Calculated properties

We ran DFT (r2SCAN) on LuScAl2O6 (Fm-3m) and found that its computed E_gap is 2.13 eV.

When orthorhombic potassium metaniobate (-2% strain applied along the [100] axis) is calculated with GW (G0W0 from LDA), the computed E_gap is 4.04 eV.

We ran PBE0 on Al3P2As (P3m1) and found that its computed E_gap is 2.77 eV.

We ran PET-MAD-S 1.6+D3(BJ) (machine-learned potential) on Hf3Si3N8 (R3) and found that its min. optical phonon freq. at Γ (imag. as negative) is 77.65 cm^-1.

When YScBi2O6 (R3) is calculated with DFT (LDA), the hole conductivity effective mass (directional harmonic mean) is 0.690 m_0.

We ran DFT-PBEsol on Pt2Pd2GeSi3 (Pm) (-1.5% strain applied along the [010] axis) and found that its N(E) within ~0.2 eV of E_F is 0.282 states/eV per atom, its elastic strain energy is 0.943 meV atom⁻¹ and its applied uniaxial stress (σ > 0 for tension) is -1.272 GPa.

When TiSnTe (P3m1) is calculated with WC, the N(E) within ~0.2 eV of E_F is 0.621 states/eV per atom and the mean carrier speed at the Fermi energy is 4.312 10⁵ m/s.

We ran DFT-PBEsol on HfTi2NbSi8 (Amm2) (+4.5% biaxial strain in the (001) plane) and found that its unit cell dimension a is 7.504 Å, its b-axis length is 3.708 Å, its unit-cell parameter c is 13.28 Å, its density ρ is 5.320 g/cm3, its average nearest-neighbor distance is 2.593 Å and its minimum first-shell distance around Hf is 2.733 Å.

When manganese disulphide (Pa-3) is calculated with DFT-PBE, the N(E) within ~0.4 eV of E_F is 0.560 states/eV per atom, the spin polarisation near the Fermi level is -94.25 % and the largest atomic spin magnetic moment is 1.078 μ_B. In experiments on MnS2 (pyrite, Pa-3), the ordered moment is 5 μB (for Mn).

We ran DFT (r2SCAN) on white tin (elemental tin) and found that its N(E) within ~0.4 eV of E_F is 0.446 states/eV per atom.

When NbWCr2N2 (P4/nmm) ((100) in-plane biaxial strain of -0.75%) is calculated with MACE-MPA-0 (machine-learned potential), the average volume per atom is 10.9 Å3/atom.

We ran MACE-MPA-0 (machine-learned potential) on Ba3SeTe2 (P-6m2) (keeping the Pb3SeTe2 lattice) and found that its modulus of rigidity (Hill average) is 24.48 GPa, its E_VRH is 65.87 GPa, its second-order elastic constant C11 is 85.21 GPa, its second-order elastic constant C12 is 60.29 GPa, its second-order elastic constant C13 is 60.35 GPa and its second-order elastic constant C33 is 111.7 GPa.